{"formula": "FeCoSi", "sg": "Pnma", "case": "+1.2% biaxial strain in the (010) plane", "xc": "r2SCAN meta-GGA", "density of electronic states g(E) within roughly 0.4 eV on either side of the Fermi level [states/eV per atom]": 0.688, "spin polarization near the Fermi level [%]": -48.30, "highest spin moment of any atom [Bohr magnetons]": 2.320}
{"formula": "Fe4CoNi15", "sg": "P4/mmm", "case": "at 6 GPa", "xc": "r2SCAN+rVV10", "density of electronic states g(E) within roughly 0.4 eV on either side of the Fermi level [states/eV per atom]": 0.707, "spin polarization near the Fermi level [%]": -59.86, "highest spin moment of any atom [Bohr magnetons]": 3.177}
{"formula": "Hf1 Nb2 Pd15 Si3", "sg": "No. 65", "case": "+1.6% uniaxial strain parallel to [010]", "xc": "r2SCAN+SOC", "density of electronic states g(E) within roughly 0.4 eV on either side of the Fermi level [states/eV per atom]": 0.598}
{"formula": "Ge1 La6 S2 Te3", "sg": "No. 12", "case": "+2.4% strain along [010], no Poisson relaxation", "xc": "HSE12s+SOC", "density of electronic states g(E) within roughly 0.4 eV on either side of the Fermi level [states/eV per atom]": 0.391}